Simulation summary

Within GGA-PBE, Nd3Pt4Al4 [Immm] is found to have a bulk modulus K of 111 GPa.